First-principles data

Calculations on a neutral Sn vacancy (site 2 of 3) in Ti2Sn3SSe9 [P1] (30-atom cell, from the pure elements) with r²SCAN+D3(BJ) (remark: doubtful: it includes the strain energy of another functional's geometry) yield a formation energy of 3.31 eV. Calculations on the point defect Cᵢ[0] in Si₅C₃ [P3m1] (32-atom supercell, Si-rich conditions) with r²SCAN yield a formation energy of 2.01 eV. With r²SCAN, we obtain for a neutral Hg interstitial in MgHgSe2 [P21/m] (32-atom cell, from the pure elements) a formation energy of 2.06 eV. Calculations on the point defect V_In[0] (site 2 of 5) in In₅Ga₃N₈ [Pm] (32-atom simulation cell, with respect to the elemental phases) with GGA-PBEsol yield a formation energy of 6.22 eV. With r²SCAN+rVV10, we obtain for the point defect V_Si[0] (site 6 of 6) in Sn₂Ge₂Si₃ [Cm] (42-atom simulation cell, with respect to the elemental phases) (remark: doubtful: it includes the strain energy of another functional's geometry) a formation energy of 1.84 eV. With PET-OMAD-S+D3(BJ) (machine-learned potential), we obtain for the point defect V_Te[0] (site 1 of 3) in Ga₈Te₃Se₄S [Pm] (32-atom simulation cell, with respect to the elemental phases) a formation energy of 2.20 eV. With HSE, we obtain for a neutral Ir-on-Sc antisite (14-fold site) in Sc3Ir2Cu [P4/mmm] (24-atom cell, from the pure elements) (remark: doubtful: it includes the strain energy of another functional's geometry) a formation energy of 1.85 eV. With r²SCAN, we obtain for the point defect Hf_Mo[0] in Hf₂MoN₃ [P6̄m2] (48-atom simulation cell, with respect to the elemental phases) (remark: doubtful) a formation energy of -4.58 eV.